Simulation summary

rhombohedral Mg2AsI [R3m] by HSE06@PBE → theoretical band gap 1.6 eV